With r2SCAN, we obtain for vanadium (V) (Pm-3n, no. 223) an a-axis lattice constant of 4.764 Å.

Calculations on As substituting for O (2-fold site) in PdHgRh2O6 (Cmmm) (1 in 18) with r2SCAN yield an a-axis lattice constant of 7.417 Å, a lattice constant b of 10.50 Å, a c-axis lattice parameter of 3.084 Å, an avg. dopant–NN distance (2 neighbors) of 2.244 Å and a ΔV/V (per-atom volumes) of 4.208 %.

With optB86b-vdW, we obtain for CuNiRu (Imm2, no. 44) a mean density of states in a window of roughly ±0.2 eV centred on EF of 1.483 states/eV per atom and an average vF of 2.064 10⁵ m/s.

With rVV10, we obtain for a two-dimensional crystal of Al2MgSe4 (R-3m, no. 166) (layer number N = 1) a CBM effective mass of 0.17 m0.

Calculations on Ca_{Eu} in cubic perovskite EuCsF3 (1-in-8 replacement) with PET-OMat-S (machine-learned potential) yield an energy of substitution of -0.69 eV.

Calculations on Mg3Al2Pb10S15 (P1) (close pair) with rev-vdW-DF2 yield a theoretical maximum gap around the Fermi energy of 0.219 eV and a theoretical ε(lowest unoccupied) − ε(highest occupied) of 0.000 eV.

With r²SCAN+D4, we obtain for the (311) surface of Cu2O (Pn-3m) (3.8 Å film) a conduction band minimum below the vacuum level of 4.32 eV. Measurements on Cu2O (cuprite, Pn-3m) find an electron affinity of 3.1 eV (300 K, approximate).

Calculations on V_{B}[0] (site 2 of 6) in B8N3P4As (Pmm2, no. 25) (relative to the pure elements, supercell of 64 atoms) with r2SCAN yield a formation energy of 2.33 eV.

With r²SCAN+SOC, we obtain for the Pt4V(110) surface (I4/m, no. 87) (13.0 Å thick film) a mean density of states in a window of roughly ±0.2 eV centred on EF of 1.116 states/eV per atom.

With r2SCAN, we obtain for Al_{Ga} in GaNiCoHf (F-43m, no. 216) (1-in-8 replacement) (remark: doubtful) a near-EF spin polarization of 22.34 %.

With r2SCAN, we obtain for the AlRh5(101) surface (P4/mmm, no. 123) (10.6 Å thick film) a surface energy per unit area of 2.34 J/m².

Calculations on LuPo (Fm-3m) with HSE06 yield a theoretical band gap Eg of 0.00 eV.

Calculations on O_{N} in Cr3CN (Cmcm, no. 63) (1-in-6 replacement) with HSE06 yield a mean density of states in a window of roughly ±0.4 eV centred on EF of 0.404 states/eV per atom.

Calculations on a thin film exposing the (110) face of Pt2YCa (thickness ≈ 10 Å, indices referred to the ordered cell) with PBEsol yield a workfunction of 3.27 eV.

With r2SCAN, we obtain for the IrLi2Si3(10-10) surface (P6_3/mmc, no. 194) (12.9 Å thick film) a surface energy per unit area of 1.00 J/m².

Calculations on Ni_{Ir}[0] (next to 12 Ir) in NiIr3 (P4/mmm, no. 123) (32-atom host supercell) with HSE06 yield a mean density of states in a window of roughly ±0.4 eV centred on EF of 0.731 states/eV per atom.

Calculations on the ZnZr2N(100) surface (Cmcm, no. 63) (8.1 Å thick film) with HISS (remark: doubtful: it includes the strain energy of another functional's geometry) yield a surface energy per unit area of 2.27 J/m².

Calculations on the Cd4S3Te(11-20) surface (R3m, no. 160) (6.3 Å thick film) with SG4 yield a theoretical band gap Eg of 1.64 eV.

With PBEsol, we obtain for the Ni3Co4Ir(11-20) surface (P3m1, no. 156) (3.8 Å thick film) a magnetic moment per atom of 1.19 μB per atom.

Calculations on NiIrV6 (Pm-3, no. 200) with PBEsol yield a mean density of states in a window of roughly ±0.4 eV centred on EF of 1.004 states/eV per atom.

With PBEsol, we obtain for Sn_{Al} in AlCuSSe (Cc, no. 9) (1-in-10 replacement) (remark: doubtful: the moment doesn't fit the electron count, so bands are partly filled on this k-mesh) a theoretical maximum gap around the Fermi energy of 0.722 eV and a theoretical ε(lowest unoccupied) − ε(highest occupied) of 0.000 eV.

Calculations on the NbZrHf2N4(100) surface (I-4m2, no. 119) (6.7 Å thick film) with HSE06 (remark: doubtful: it includes the strain energy of another functional's geometry) yield a surface energy per unit area of 1.53 J/m².

Calculations on Cu3Co7 (P-6m2, no. 187) with r2SCAN yield a mean density of states in a window of roughly ±0.4 eV centred on EF of 0.682 states/eV per atom, a near-EF spin polarization of -60.66 % and a largest atomic spin magnetic moment of 1.817 Bohr magnetons.

Calculations on rubidium manganese trichloride (RbMnCl3) (P4/mbm, no. 127) with r2SCAN (remark: not the ground state) yield a magnetic moment per atom of 1.00 μB per atom.

With PBEsol, we obtain for the (110) surface of AuZn2Ga (P4/mmm) (4.9 Å film) a mean density of states in a window of roughly ±0.2 eV centred on EF of 0.337 states/eV per atom.

With HSE06, we obtain for In_{La}[0] in Ga4InPt3La2 (P-4m2, no. 115) (30-atom host supercell) a mean density of states in a window of roughly ±0.4 eV centred on EF of 0.415 states/eV per atom.

Calculations on Pd3IrSc4 (P4/mmm, no. 123) with N12 yield a mean density of states in a window of roughly ±0.4 eV centred on EF of 0.715 states/eV per atom.

Calculations on a neutral Te interstitial in SnPtS2Te2 (Pm) (24-atom cell, from the pure elements) with r²SCAN+rVV10+SOC (remark: doubtful: it includes the strain energy of another functional's geometry) yield a formation energy of 2.30 eV.

Calculations on the TlPdGd(10-10) surface (P-62m, no. 189) (6.7 Å thick film) with PBEsol yield a surface energy per unit area of 1.28 J/m².

With HISS, we obtain for AgSb3Te4 (I4/mmm, no. 139) an atomic volume of 29.3 Å³/atom.

Calculations on the Cd3MgSeTe3(11-20) surface (P3m1, no. 156) (6.8 Å thick film) with SevenNet-0 (machine-learned potential) yield a surface energy per unit area of 0.19 J/m².

Calculations on Se_{S} (site 2 of 2) in HgCdS2 (Pna2_1, no. 33) (1-in-16 replacement) with N12-SX yield a theoretical maximum gap around the Fermi energy of 1.368 eV and a theoretical ε(lowest unoccupied) − ε(highest occupied) of 1.368 eV.